First-principles data

| formula | space group | system | theory | remark | per-atom excess energy E_exc vs. bulk (0 K) [eV/atom] | excess energy normalized by the nominal surface area at 0 K [J/m²] |
|---|---|---|---|---|---|---|
| Al3Hf | I4/mmm | free-standing 0.77 nm diameter [001] nanowire, D022 structure, 24 atoms per repeat, as Al18Hf6 | r2SCAN meta-GGA | not checked against measurements; partly reconstructed from the ideal cut; magnetic here, unlike the bulk, perhaps spuriously | 1.085 | 1.96 |